{"formula": "β-Si3N4 (0001) with surface densities of 6.0 nm⁻² for NH2 and 6.0 nm⁻² for NH", "case": "surface N atom (bonded to H and 2 Si; donating an H bond to N; 1.5 Å below the surface's top heavy atom; one of 9 alike)", "xc": "r2SCAN+rVV10", "bond length N-H [Å]": 1.02, "bond length N-Si [Å]": 1.71, "hydrogen-bond length from H to its acceptor (donated to N) [Å]": 2.24}